Computed values

wurtzite GaN with Ca on 16.7% of the cation sites and Hf on 16.7% of the cation sites, (0001) film at 0% biaxial strain, one quasi-random Ga32Ca8Hf8N48 cell, single domain / r2SCAN+rVV10 (remark: not checked against measurements) / elastic stiffness constant C11: 248 GPa / elastic stiffness constant C12: 126 GPa / elastic stiffness constant C13: 113 GPa / elastic stiffness constant C33: 222 GPa / elastic stiffness constant C44: 66 GPa
CH₃OH adsorbate on Si-terminated RhSi(011) with the MnP structure (lattice axes b < a < c) / detailed balance with unit sticking on rev-vdW-DF2 (remark: this method missed its lab check on binding energies) / log10 of the thermal desorption rate constant k_des in s⁻¹ at 200 °C: 7.3 / log10 of the thermal desorption rate constant k_des in s⁻¹ at 300 °C: 8.8 / log10 of the thermal desorption rate constant k_des in s⁻¹ at 400 °C: 9.8